Calculated properties

compound  space group  system  method  remark  result
Bi3SbTe4I4  #156  -  rVV10  -  mean electron mass 0.35 electron masses
In4As3Sb  Pmm2  -  MS-PBEl  -  volume 31 Å³ per atom
CsRbZn2P2  P-3m1  -  PET-OMat-S (machine-learned potential)  -  shear modulus (Hill average) 21.10 GPa; Young's modulus (Hill average) 52.29 GPa; elastic constant C11 93.01 GPa; elastic constant C12 27.01 GPa; elastic constant C13 7.97 GPa; elastic constant C33 49.46 GPa
ordered In0.5Ga0.5  #11  -  PBEsol  -  volume 22 Å³ per atom
TiPtS2Se2  #12  -  r²SCAN  doubtful: the gap is so narrow that the bands may be inverted  mean electron mass 0.45 electron masses
ScZrRu2  Fm-3m  -  PBEsol  -  bulk modulus 183 GPa
MnP-type WP  -  (010) in-plane biaxial strain of +1%  PET-OMat-S (machine-learned potential)  -  lowest optical phonon at the zone centre (negative if imaginary) 105.1 cm⁻¹
AgBSe2  #9  -  PBEsol  -  mean electron mass 0.62 electron masses
Ga2Te5  #87  [001]–[110] shear strain: +1.2%  r²SCAN  -  lowest optical phonon at the zone centre (negative if imaginary) 65.82 cm⁻¹; mean electronic relative permittivity 12.08; long-wavelength refractive index (mean over directions) 3.476
AuCd-type NbPt  -  [010]–[001] shear strain: +1.8%  AM05  -  density of states within about 0.2 eV of the Fermi level 0.862 states/eV per atom; mean Fermi velocity 3.988 10⁵ m/s
MnAu5  #189  -  TM  -  volume 17 Å³ per atom
CsKRb2Mg4P4  I4mm  -  r2SCAN+D3(BJ)-ATM+SOC  -  volume 26 Å³ per atom